Calculated properties

trigonal YScAu2Ge2 (space group P3m1); r2SCAN+rVV10 (remark: doubtful: the average over energy may be far from the value at the Fermi level itself, and can even change the other way); density of electronic states g(E) within roughly 0.2 eV on either side of the Fermi level: 0.334 states/eV per atom